At the MS0 level, a neutral cobalt antisite on the rhodium site (site 2 of 2) in tetragonal Rh$_2$CoAl$_4$ (space group P4/mmm) (supercell size: 28 atoms, reference: pure elements) (remark: doubtful: it includes the strain energy of another functional's geometry) shows a ΔE$_f$ of 1.28 eV.
At the DFT-PBEsol level, neutral interstitial gallium in tetragonal AgHg$_2$GaSe$_4$ (space group I$\bar{4}$2m) (supercell size: 32 atoms, reference: pure elements) (remark: doubtful) shows a ΔE$_f$ of 1.37 eV.
At the DFT-r2SCAN level, a neutral ytterbium antisite on the cadmium site in cubic YbCu$_4$Cd (space group F$\bar{4}$3m) (supercell size: 24 atoms, reference: pure elements) (remark: doubtful) shows a ΔE$_f$ of 0.26 eV.
According to DFT-PBEsol, a neutral molybdenum-site vacancy (next to 4 Mo and 4 Ta) in rhombohedral Ta$_2$Mo$_3$ (space group R$\bar{3}$m) (35-atom cell, Ta-rich growth conditions) has a ΔE$_f$ of 3.90 eV.
At the DFT-PBEsol level, a neutral palladium-site vacancy (site 4 of 4) in tetragonal Ta$_2$Pd$_9$Ga (space group P4/mmm) (supercell size: 24 atoms, reference: pure elements) shows a ΔE$_f$ of 2.02 eV.
At the rev-vdW-DF2 level, a neutral As-on-In antisite (next to 3 As and 1 P) in InAl2PAs2 (space group P3m1) (48-atom cell, from the pure elements) (remark: doubtful: it includes the strain energy of another functional's geometry) shows a ΔE$_f$ of 1.24 eV.
According to MACE-MPA-0 (machine-learned potential), a neutral iridium-site vacancy in tetragonal Ir$_2$RhAl$_3$ (space group P4/mmm) (supercell size: 24 atoms, reference: pure elements) has a ΔE$_f$ of 1.72 eV.
According to DFT-r2SCAN, a neutral N interstitial in Ta4Al3 (space group P6/mmm) (28-atom cell, Al-rich) has a ΔE$_f$ of -0.78 eV.